First-principles data

Compound	Case	Functional	Average distance between the defect B atom and 3 neighboring N atoms [angstrom]	d(C–N) at the defect [angstrom]
beta-Si₃N₄	pair made of N-site C and Si-site B (C_{N}–B_{Si}), C1 geometry, q = +1	RPBE at r2SCAN's lattice	1.488	1.550